PET-OMat-S (machine-learned potential) run on Nb-Ti-Co compound NbTiCo10 (space group P312, No. 149), at 1.5 GPa finished: V/N = 11.5 Å^3/atom
GGA-PBEsol run on Ru2Al3 (space group I4/mmm), -1.5% uniaxial strain along [100] finished: total energy per atom referenced to zero strain = 2.726 meV/atom, uniaxial normal stress (compression negative) = -4.357 GPa